compound	symmetry	method	bulk modulus [GPa]	observed
zinc-blende ZnS	F-43m	PBEsol+U	79	bulk modulus 76.9 GPa (sphalerite)